DFT results

PBE0-D3(BJ)//ωB97X-D3(BJ) gives the gas-phase ion-pair formation e⁻ + Pd(allyl)H → PdH⁻ + allyl⁺ + e⁻ (remark: not checked against measurements) a thermochemical threshold at 0 K of 9.10 eV. HSE06 predicts that interstitial O in amorphous In-Ga oxide (In:Ga = 3:1) (at a site where it rests at charge 0 as a peroxide ion, with O bonded to In at 2.23 Å, In at 2.24 Å, and O bonded to In at 2.07 Å, In at 2.17 Å, Fermi level at the conduction band minimum, against ½O2) (remark: a learned potential made the glass; not checked against measurements, and a related check on crystals missed; a single hole may be bound too weakly; one site in one model) has an energy of formation for charge state -1 of 0.77 eV. harmonic transition-state theory on optB88-vdW//rev-vdW-DF2 gives the reaction TaBr3* → TaBr2* + Br* on Si-terminated TaSi2(10-12) (remark: the same calculation in rev-vdW-DF2 missed its lab check on barriers; the surface itself rearranges) a log10 of the forward rate coefficient in s⁻¹ at 200 °C of 9.4, a log10 of the forward rate coefficient in s⁻¹ at 300 °C of 9.9 and a log10 of the forward rate coefficient in s⁻¹ at 400 °C of 10.4. scalar-relativistic r2SCAN gives the isolated neutral Ru–In diatomic system (lowest electronic state found, spin-unrestricted) a number of unpaired electrons (n<sub>α</sub> − n<sub>β</sub>) at r = 0.8 Å of 1, a number of unpaired electrons (n<sub>α</sub> − n<sub>β</sub>) at r = 0.9 Å of 1, a number of unpaired electrons (n<sub>α</sub> − n<sub>β</sub>) at r = 1 Å of 1, a number of unpaired electrons (n<sub>α</sub> − n<sub>β</sub>) at r = 1.1 Å of 1, a number of unpaired electrons (n<sub>α</sub> − n<sub>β</sub>) at r = 1.2 Å of 1 and a number of unpaired electrons (n<sub>α</sub> − n<sub>β</sub>) at r = 1.3 Å of 1. ωB97X-D3(BJ) gives gaseous W(CO)2⁺ (quartet, cation of: dicarbonyltungsten) (remark: a ground state's spin is unsure) a zero point energy (ZPE) of 0.434 eV, a smallest harmonic wavenumber of 95 cm-1 and a highest normal-mode frequency (harmonic) of 2205 cm-1. r2SCAN-D4//ωB97X-D3(BJ) predicts that the gas-phase dissociative electron attachment e⁻ + WF5(OiPr) → WF4(OiPr)⁻ + F (remark: not checked against measurements) has a thermochemical threshold at 0 K of 3.97 eV. PBE0-D3(BJ) gives the gas-phase reaction Sn(iPr)(NMe2)3 → SnH(iPr)(NMe2)2 + MeN=CH2 (remark: not checked against measurements) a ΔH<sub>rxn</sub> at 298 K of 108.9 kJ mol⁻¹ and a reaction entropy at 298 K and 1 bar of 181 J/(mol K). B2GP-PLYP-D3(BJ)//ωB97X-D3(BJ) predicts that the gas-phase dissociative electron attachment e⁻ + SiH3(OPh) → SiH2(OPh) + H⁻ (remark: not checked against measurements) has a thermochemical threshold at 0 K of 3.34 eV.